DFT results

At the HISS level, a Si dangling bond (backed by two Si and one O) near the interface of HfSiO4 on Si(001) (0.6 Å into the Si from interface 2, the lower (001) face of Si against HfSiO4) (remark: one site in one model; the same calculation in HSE06 failed its lab check) shows a +1/0 trap level above the silicon valence band edge of 0.48 eV.
At the r2SCAN meta-GGA level, Hf on the Ti site in anatase titania in #141 (remark: this charge state isn't settled) shows a net atomic charge of Hf from Bader analysis, defect charge state +2 of 2.72 e.
According to r2SCAN+rVV10, wurtzite GaN co-doped with Li (8.33% of cation sites) and P (8.33% of cation sites) (0 GPa, Ga40Li4P4N48 quasirandom supercell, single configuration) (remark: not checked against measurements) has a static dielectric constant in the c-plane, strain-clamped of 10.87 and a c-axis static dielectric constant, strain-clamped of 12.58.
At the r2SCAN+rVV10 level, an N atom (bonded to H and 2 C, and to Al of the surface) of intact adsorbed HNEt2 on clean (110) surface of NiAl (adsorbate coverage of 1.08 per nm²) shows an internuclear distance of the nitrogen-hydrogen bond of 1.02 Å, a minimum N–C bond length of 1.48 Å, a longest N–C bond length of 1.49 Å, an interatomic distance of the N-Al bond (adsorbate to substrate) of 2.11 Å and a height above the topmost non-hydrogen atom of the adsorbate-free surface of 2.4 Å.
According to r2SCAN + defect scattering theory, Cr at a substitutional site in molybdenum in #229 has a residual resistivity increase per at.% of defects, dilute limit of 0.174 μΩ cm per at.%.
According to HSE06 hybrid DFT, As on the S site in Ge4Se3S in #2 (atomically ordered alloy, each species in equilibrium with its pure elemental phase) (remark: not checked against measurements) has a defect formation energy at mid-gap of 0.90 eV, a stable charge state q at midgap E_F of -1 e, an E_f(q = 0, E_F = E_VBM) of 1.50 eV and an E_f(q = -1, E_F = E_VBM) of 1.63 eV.
At the r2SCAN+rVV10 level, HfO2 (polar orthorhombic Pca2₁) doped with Ba on 3.12% of the cation sublattice and charge-balanced by vacancies on 1.56% of O sites ((001)-oriented film at +3% biaxial strain, single Hf31BaO63 special quasirandom structure, lowest unconstrained polarization-switching path found for 32 formula units) shows a cell volume per cation at the saddle point of 34.83 Å3 and a calculated E_g (at the transition state) of 4.14 eV.
According to r2SCAN meta-GGA, an O atom (bonded to 2 In, 1 Ga and 1 Zn; 2.79 Å from the defect) at interstitial H (charge -1; as H on metal; nearest metals Zn at 1.6 Å, Zn at 2.0 Å, Zn at 2.6 Å, Ga at 3.1 Å and Ga at 3.2 Å) in low-density non-crystalline InGaZnO4 (mass density 5.53 g/cm³) (remark: such values missed their lab check; a learned potential made the glass; usually not the lowest form at this charge) has an electric quadrupole coupling constant C_Q of the O-17 nucleus of 1.79 MHz and a η (EFG) of 0.32.